According to r²SCAN+U+rVV10, TlBiVCl6 [P-31c] has a valence-band separation Ev1 − Ev2 within the VBM spin channel of 0.00 eV. According to r²SCAN+rVV10 shifted to the HSE06 gap, Zn2MnTe3 [P3m1] has a long-wavelength refractive index of 2.67, a high-frequency dielectric constant ε∞ of 7.14, a refractive index at a wavelength of 589 nm of 2.95, a long-wavelength Δn of 0.025, a birefringence at a wavelength of 589 nm of 0.044 and a threshold energy for direct absorption of 1 per micrometer of 2.48 eV. At the r2SCAN level, MoCoB3 [Cmcm] shows an ωp of 4.35 eV, a root-mean-square Fermi velocity of 4.30 ×10⁵ m/s, a ρ0λ product of 11.8 ×10⁻¹⁶ Ω m², a minimum plasma energy ħω_p of 3.29 eV, a largest principal plasma frequency of 4.86 eV and a resistivity scaling figure of merit ρλ for the best axis of 9.30 ×10⁻¹⁶ Ω m². According to r2SCAN, ScPuO3 [Pnma] has a net magnetic moment μ of 1.00 μB per atom. At the r2SCAN level, Y8NSe3S4 [R-3m] shows an ωp of 3.06 eV, a root-mean-square Fermi velocity of 4.67 ×10⁵ m/s, a ρ0λ product of 26.6 ×10⁻¹⁶ Ω m², a minimum plasma energy ħω_p of 3.01 eV, a largest principal plasma frequency of 3.17 eV and a resistivity scaling figure of merit ρλ for the best axis of 25.6 ×10⁻¹⁶ Ω m². According to r²SCAN+rVV10, KAg2CuTe2 [C2/m] has an abs(CQ) for Cu of 15.3 MHz and a Cu NQR frequency ν_NQR (highest line) of 8.31 MHz. At the r2SCAN level, SmSnF7 [P21/c] shows a shortest Sn–F distance of 1.96 Å and a shortest Sm–F distance of 2.24 Å. According to r2SCAN, Ta2MnFe3 [P63/mmc] has a N(EF) of 0.76 per eV per atom. According to r2SCAN, CaInGaSn [Pmmm] has a computed electronic band gap of 0.00 eV. At the r2SCAN level, Ba3YPd2O9 [P-3m1] shows a shortest Pd–O distance of 1.95 Å, a shortest Y–O distance of 2.19 Å and a shortest Ba–O distance of 2.84 Å. At the r²SCAN+U level, Mg3Ni3PtO8 [R-3m] shows a valence-band separation Ev1 − Ev2 within the VBM spin channel of 0.00 eV. According to r2SCAN, Sc2Au8Zn [Immm] has an abs(CQ) for Zn of 17.6 MHz and a Zn NQR frequency ν_NQR (highest line) of 5.22 MHz.